## triclinic ZrGdO₄ [P-1]
r2SCAN meta-GGA results
remark: the magnetic order is undecided
magnetic moment: 0.22 μB/atom

## MgAl2Se4 [Fd-3m]
r²SCAN+rVV10 results
magnetic moment: 0.00 μB/atom

## monoclinic RuSbTe₄ [P2₁/m]
r²SCAN+rVV10 results
magnetic moment: 0.00 μB/atom

## orthorhombic CoFe₃Lu₂Si₄ [C222]
r2SCAN meta-GGA results
magnetic moment: 0.00 μB/atom

## hexagonal CdSrS₂ [P6₃mc]
r2SCAN meta-GGA results
magnetic moment: 0.00 μB/atom

## orthorhombic Sn₂AlSe₅F [Cmmm]
r²SCAN+rVV10 results
remark: the magnetic order is undecided
magnetic moment: 0.03 μB/atom

## triclinic GaCuGeP₃ [P-1]
r²SCAN+rVV10 results
magnetic moment: 0.00 μB/atom

## tetragonal NbMg₂N₃ [P4₂/mmc]
r2SCAN meta-GGA results
remark: the magnetic order is undecided
magnetic moment: 0.09 μB/atom

## Lu2RuO6 [P321]
r2SCAN meta-GGA results
magnetic moment: 0.22 μB/atom

## CoC [P-3m1]
r²SCAN+rVV10 results
remark: the magnetic order is undecided
magnetic moment: 0.91 μB/atom

## orthorhombic CdBaAs₂ [Imm2]
HSEsol results
magnetic moment: 0.00 μB/atom

## La2V2Ge3 [Ima2]
r2SCAN meta-GGA results
magnetic moment: 0.43 μB/atom

## HfMnSn2 [Pbam]
r2SCAN meta-GGA results
magnetic moment: 0.00 μB/atom

## orthorhombic Zr₃LaN₅ [Pnma]
r2SCAN meta-GGA results
magnetic moment: 0.00 μB/atom

## Ti7SiN8 [Fm-3m]
r2SCAN meta-GGA results
magnetic moment: 0.00 μB/atom

## SnMoO4 [C2]
r2SCAN meta-GGA results
magnetic moment: 0.00 μB/atom

## orthorhombic CrO₃ [Ama2]
r²SCAN+U+rVV10 results
magnetic moment: 0.00 μB/atom

## trigonal TiGaSc₂O₆ [P-31c]
r²SCAN+U results
magnetic moment: 0.00 μB/atom

## rhombohedral Be₄Mg₃As₄Se [R-3m]
r²SCAN+rVV10 results
magnetic moment: 0.00 μB/atom

## Cs4PtAu2 [I-42d]
HSEsol results
magnetic moment: 0.00 μB/atom

## triclinic ZrCu₂O₃ [P1]
r2SCAN meta-GGA results
magnetic moment: 0.00 μB/atom

## triclinic Zr₃Al₂P₈O₂₄F₁₀ [P-1]
r²SCAN+rVV10 results
magnetic moment: 0.00 μB/atom

## monoclinic MoTiSi₂ [Cm]
r2SCAN meta-GGA results
magnetic moment: 0.00 μB/atom

## rhombohedral PdSrF₆ [R-3]
r2SCAN meta-GGA results
magnetic moment: 0.00 μB/atom